formula; case; theory; remark; result
clean AlN(10-10); etch step CCl4(g) → CCl3 (on 2 Al) + Cl (on 1 Al), where the CCl3 is held only through its Cl, with no bond from its C to the surface (CCl4 breaking its C-Cl bond), 0.93 nm² supercell; r²SCAN+rVV10; "not checked against measurements; a far lower form of the product probably exists"; E_rxn (product minus isolated reactants) -1.45 eV
amorphous HfSiO4 network; reaction Si-O + NH3 → Si-NH2 + H-O of one molecule with one Si-O bond, attack at Si 4-fold coordinated by O, leaving O linked to 1 Si and 1 Hf with a 103° bond angle, one 1.59 Å bond chosen for low product energy; PBE0-D3(BJ) on r²SCAN+rVV10 geometries; "the same calculation in r2SCAN+rVV10 missed its lab check on reaction energies; a learned potential made the glass; other bonds change too; the search is unsure in glasses with a metal"; overall reaction energy from the free gas molecule and guest-free glass to the product (negative if downhill) -0.59 eV
amorphous Al3O3N; reaction Al-O + HBr → Al-Br + H-O of one molecule with one Al-O bond, lowest found in a search over such bonds; r²SCAN on r²SCAN+rVV10 geometries; "the same calculation in r2SCAN+rVV10 missed its lab check on reaction energies; a learned potential made the glass; the search is unsure in glasses with a metal"; overall reaction energy from the free gas molecule and guest-free glass to the product (negative if downhill) 1.17 eV
Si0.5Ge0.5(100)-2×1 with one H saturating the dangling bond of each dimer atom; etch step (*Ge)2(*SiH)Ge• + SF4(g) → (*Ge)2(*SiH)GeF + SF3(g) (the dangling bond taking F from SF4), 1.22 nm² supercell; HSE06-D3(BJ)//r²SCAN+rVV10; "not checked against measurements; a structure isn't fully relaxed; one random arrangement of the alloy"; energy of reaction for infinitely separated reactants and products -0.72 eV
loss of one Cl atom from adsorbed SiHCl to the Rh(100) surface, leaving SiH* and Cl*; -; RPBE//rev-vdW-DF2; not checked against measurements; ΔrE for separately adsorbed species -1.14 eV
(100) surface of LiF; ligand transfer F* + B(CH3)3 → CH3* + BF(CH3)2, which hands CH3 to a top Li atom (originally bonded to 5 F), surface unit cell of 1.18 nm²; HSE06-D3(BJ)//r²SCAN+rVV10; "not checked against measurements; the ligand ends on another atom"; reaction energy at infinite separation of both reactants and products 1.91 eV
(2×1) Si(100) with one chlorine atom chemisorbed on each atom of the surface dimers; etch step (*Si)2(*SiCl)SiCl + ClF(g) → (*Si)2SiClF + *SiCl2 (ClF breaking the Si-Si dimer bond), 1.18 nm² supercell; RPBE//r²SCAN+rVV10; "not checked against measurements; the molecule's second half may instead land elsewhere or escape"; E_rxn (product minus isolated reactants) -2.33 eV
amorphous La2Si2O7; reaction La-O + NH3 → La-NH2 + H-O of one molecule with one La-O bond, mean over 3 typical bonds; r²SCAN on r²SCAN+rVV10 geometries; "the same calculation in r2SCAN+rVV10 missed its lab check on reaction energies; a learned potential made the glass; the search is unsure in glasses with a metal; at some sites the attacked bond doesn't fully break; at some sites it includes a lasting rearrangement of the glass"; overall reaction energy from the free gas molecule and guest-free glass to the product (negative if downhill) 1.42 eV
pristine monoclinic ZrO2(-111); "etch step *OH + *OH → *O + H2O(g) (H2O forming from OH and a neighbouring OH; once the site has reacted with 2 HCl), surface unit cell of 1.33 nm²"; HSE06-D3(BJ)//r²SCAN+rVV10; "not checked against measurements; other bonds change too; the initial surface may have a lower form"; ΔE of reaction to fully separated products, at the best site located 1.39 eV
bare (0001) surface of hexagonal La2O3; "etch step *OH + *OH → *O + H2O(g) (H2O forming from OH and a neighbouring OH; once the site has reacted with 2 HF), 1.20 nm² supercell"; RPBE//r²SCAN+rVV10; "not checked against measurements; other bonds change too; the initial surface may have a lower form"; "rxn energy (to sep. products) 0.74 eV; energy change to the adsorbed products prior to desorption 0.37 eV"
CH2CHCH* + O* → CH2CHC* + OH* step on the (111) surface of Pt; -; rev-vdW-DF2; not checked against measurements; ΔrE for separately adsorbed species -0.08 eV
AlH3* → AlH2* + H* on Al/Ru-terminated RuAl(110); -; optB88-vdW//rev-vdW-DF2; this method puts whole depositions too far uphill; ΔrE for separately adsorbed species 0.05 eV
the reaction SiIOCH(CH2N(CH3)2)(CH3)* → dmap* + SiI* on Ni/Si-terminated NiSi(010) (axes b < a < c); dmap: 1-dimethylamino-2-propoxide; rev-vdW-DF2; not checked against measurements; ΔrE for separately adsorbed species -0.30 eV
the reaction Ru(Me-amd)2* → Ru(CH3NC(CH3)NCH2)(Me-amd)* + H* on Ru(10-15); Me-amd: N,N'-dimethylacetamidinate; r²SCAN+rVV10//rev-vdW-DF2; this method puts whole depositions too far uphill; ΔrE for separately adsorbed species -0.34 eV
reaction Ta(N(CH3)2)2* → Ta(N(CH3)2)* + N(CH3)2* on Al-terminated Al3Ta(110) precovered with 17.2 Al per nm²; 1.4 nm² surface supercell; optB88-vdW//rev-vdW-DF2; "this method puts whole depositions too far uphill; the surface itself rearranges; an adsorbed state may be short-lived"; ΔrE for separately adsorbed species -0.23 eV
fluorinated rutile TiO2(110), with 5.2 terminal F and 5.2 bridging F per nm²; etch step *TiF2 + *O + HF(g) + H2O(g) → *TiF2-F + *O-H + H2O(g) (HF splitting its H-F bond over TiF2 and O, with H2O as the proton's relay), at a site where one Ti atom starts bonded to O at 1.86, O at 1.90, O at 1.90, O at 2.02, F at 1.97, F at 1.97 Å, 1.15 nm² cell; HSE06-D3(BJ)//r²SCAN+rVV10; "not checked against measurements; an adsorbed atom ends beneath the surface; other bonds change too; sensitive to the slab's thickness; the surface is metastable, as it has a lower form"; ΔE (separated reactants → separated products, best site) -0.82 eV
amorphous ZnSnO3 network; reaction Zn-O + HCl → Zn-Cl + H-O of one molecule with one Zn-O bond, one typical scissile bond of 2.1 Å, first coordination shell of the attacked Zn: 6 O, of the leaving O: 3 Zn, 1 Sn at 89°, 107° and 148° from the bond; PBE0-D3(BJ) on r²SCAN+rVV10 geometries; "the same calculation in r2SCAN+rVV10 missed its lab check on reaction energies; a learned potential made the glass; other bonds change too; the search is unsure in glasses with a metal; the molecule falls apart with no barrier; the energy may include a settling of the glass"; overall reaction energy from the free gas molecule and guest-free glass to the product (negative if downhill) 0.62 eV
amorphous Si2N2O terminated with 1.7 NH2, 3.4 OH and 3.4 NH groups per nm²; "etch step (*NH)(*O)Si(OH)2 + H2O(g) → (*NH)Si(OH)3 + *OH (H2O breaking the Si-O back bond; once the site has reacted with 1 H2O), reacting Si initially has nearest neighbors O at 1.62, 1.63 and 1.66 Å and N at 1.71 Å and loses its bond to the one at 1.66 Å, 1.18 nm² cell"; r²SCAN+rVV10; "not checked against measurements; its edge-sharing tetrahedra may be unusually reactive; one patch of a glass that a learned potential made; one site of one small amorphous model; the surface is metastable, as it has a lower form"; E_rxn (product minus isolated reactants) 0.12 eV
the reaction Ti(N(CH3)2)3(Cp)* → Ti(N(CH3)2)2(Cp)* + N(CH3)2* on Si-terminated TiSi(210) (axes b < c < a); -; r²SCAN+rVV10//rev-vdW-DF2; this method puts whole depositions too far uphill; ΔrE for separately adsorbed species -1.49 eV
CH3CH2CH2CH3(a) → CH3CH2CH2CH2(a) + H(a) on the Al-terminated (10-11) face of Ni2Al3; -; optB88-vdW//rev-vdW-DF2; not checked against measurements; ΔrE for separately adsorbed species -0.43 eV
unpassivated Cu(111) surface; "reaction C5H5* → C5H4* + H* (ligand's decomposition on a metal; following CpH → C5H5* + H), surface cell area 0.88 nm²"; RPBE//r²SCAN+rVV10; not checked against measurements; ΔE_rxn 1.21 eV
hydrogenated amorphous SiC with 42 atomic percent hydrogen (simulated as Si40C44H60); reaction Si-CH3 + H2S → Si-SH + CH4 of one molecule with one Si-CH3 bond, typical-bond average, N = 3; r²SCAN+rVV10; "this method missed its lab check on reaction energies; the glass is a bond-switching model"; final-state energy relative to the free reactant molecule and pristine glass (by-product in the gas phase, negative if exoergic) -0.87 eV
reaction MoH2(cyclo[CCHCHCHCH])(Cp)* → MoH2(Cp)* + cyclo[CCHCHCHCH]* on Mo/Si-terminated tetragonal MoSi2(110); -; rev-vdW-DF2; "this method puts whole depositions too far uphill; an adsorbate's ring lies on the surface, and has nearly left its metal"; ΔrE for separately adsorbed species 0.48 eV
the reaction TiO* → Ti* + O* on N/Ti-terminated TiN(100); -; optB88-vdW//rev-vdW-DF2; this method puts whole depositions too far uphill; ΔrE for separately adsorbed species 2.11 eV
loss of one H atom from adsorbed CH3N(C)CH2C(CH3)O to the Ni(111) surface, leaving CH3N(C)CH2C(CH2)O* and H*; -; RPBE//rev-vdW-DF2; not checked against measurements; ΔrE for separately adsorbed species -0.21 eV
SiCl2OCH(CH3)2* → SiClOCH(CH3)2* + Cl* on Si/Ti-terminated Ti5Si3(0001); -; r²SCAN+rVV10//rev-vdW-DF2; "not checked against measurements; run without spin, with rev-vdW-DF2's change with spin added; the program warned about an electronic state"; ΔrE for separately adsorbed species -1.36 eV
amorphous La2Hf2O7; reaction La-O + HF → La-F + H-O of one molecule with one La-O bond, mean over 3 typical bonds; PBE0-D3(BJ) on r²SCAN+rVV10 geometries; "the same calculation in r2SCAN+rVV10 missed its lab check on reaction energies; a learned potential made the glass; the search is unsure in glasses with a metal; at some sites the attacked bond doesn't fully break"; overall reaction energy from the free gas molecule and guest-free glass to the product (negative if downhill) -0.78 eV
clean silicon (001) surface with a 2×1 reconstruction; "reaction AsH3(g) → AsH2* + H* (dissociative adsorption; AsH2 goes to the As atom and H to the Si atom) at the two atoms of one dimer (bare Si and bare As), surface cell area 2.36 nm²"; RPBE//r²SCAN+rVV10; not checked against measurements; energy change on going from the separated reactants to the product -0.81 eV
the reaction Sc(Me-amd)Cp2* → ScCp2* + Me-amd* on Sc/Si-terminated ScSi(010) (axes c < a < b); Me-amd: N,N'-dimethylacetamidinate; RPBE//rev-vdW-DF2; "this method puts whole depositions too far uphill; an adsorbate's ring lies on the surface, and has nearly left its metal"; ΔrE for separately adsorbed species -0.82 eV
Ge(001)-(2×1):H surface, apart from the reacting sites; reaction Si2Cl6(g) → SiCl3* + SiCl3* (dissociative adsorption) at the two atoms of one dimer (bare Ge and bare Ge), surface cell area 2.56 nm²; RPBE//r²SCAN+rVV10; "not checked against measurements; other bonds change too"; energy change on going from the separated reactants to the product -0.63 eV
elementary step COH* → OH* + C* on the Si-terminated HfSi(210) slab (lattice axes b < c < a); -; RPBE//rev-vdW-DF2; "not checked against measurements; the surface itself rearranges"; ΔrE for separately adsorbed species -0.97 eV
hydroxylated α-Al2O3(0001) with 15.3 bridging OH/nm²; "reaction O-H* + Co(iPr-amd)2 → O-Co(iPr-amd)* + HiPr-amd (first ligand exchange; iPr-amd = N,N'-diisopropylacetamidinato), surface cell area 1.37 nm²"; ωB97M-V//r²SCAN+rVV10; not checked against measurements; "E_rxn (separated products vs. separated reactants) -0.19 eV; ΔE_rxn from the separated reactants to the separated products, at the most favourable site found -0.73 eV; reaction energy ΔE, separated reactants → adsorbed products (before desorption) -1.43 eV; energy needed to release the adsorbed product into the gas phase 1.25 eV"